Simulation summary

formula; symmetry; method; remark; energy of mixing from VTiTaC3 and CrTiTaC3 in the Imm2 structure [meV/atom]
Ta₂Ti₂CrVC₆; C2; r²SCAN; doubtful: the cell and its end members may not have kept one structure; 0.463